r2SCAN predicts that NiSc2Si3 (P2_1/m) has a heat of formation of -0.72 eV per atom.
HSEsol gives In2CuLiTe4 (I-4) a heat of formation of -0.56 eV per atom.
r²SCAN+rVV10 predicts that NbCd7Hg8Te8S8 (P1) has a heat of formation of -0.34 eV per atom.
r2SCAN gives BaPdGe (P213) a heat of formation of -0.82 eV per atom.
r2SCAN predicts that CuAu-type BiLi has a heat of formation of -0.41 eV per atom.
r2SCAN gives MoPa2 (I4/mmm) a heat of formation of 0.00 eV per atom.
r2SCAN gives LaIr2In7 (I4/mmm) a heat of formation of -0.43 eV per atom.
r2SCAN gives Zn4MgY3 (R-3m) a heat of formation of -0.35 eV per atom.
r2SCAN predicts that BaAg6Ga2 (P4/mmm) has a heat of formation of -0.16 eV per atom.
HSE06 gives La2O2Se (lanthanum oxyselenide) (P-3m1) a heat of formation of -3.27 eV per atom.
r²SCAN+rVV10 predicts that In3CuP2S2 (P-4m2) has a heat of formation of -0.48 eV per atom.
r²SCAN+rVV10 predicts that Cd5TeSe4 (P3m1) has a heat of formation of -0.67 eV per atom.